1. Hf2S3Se3Zr (P3m1): r2SCAN+D3(BJ) electron effective mass m* 0.49 m₀
2. PtS4Sn (C2/m): PBE+D3(BJ) electron effective mass m* 0.41 m₀
3. Ga2PAs (P3m1): PET-OMat-S (machine-learned potential) cell volume per atom 22.3 Å³/atom
4. GeSi2O6 (C222), +3% biaxial strain in the (010) plane, other dimensions held: SevenNet-l3i5 (machine-learned potential) energy relative to the unstrained structure 22.50 meV atom⁻¹, avg. in-plane stress (+ = tension) 7.729 GPa
5. Ag2NbO6Ta (R3), +1% equibiaxial strain in (0001): PET-OMat-S+D3(BJ) (machine-learned potential) energy relative to the unstrained structure 1.620 meV atom⁻¹, avg. in-plane stress (+ = tension) 2.109 GPa
6. HfO6SnSr2 (P4/mcc): MACE-MPA-0 (machine-learned potential) cell volume per atom 13.8 Å³/atom
7. CdGa2O4 (Cc): SevenNet-l3i5 (machine-learned potential) min. optical phonon freq. at Γ (imag. as negative) 48.57 cm⁻¹
8. S2Ta, 2D slab: DFT (PBE) (remark: without LO-TO splitting) top zone-centre optical mode 385 cm⁻¹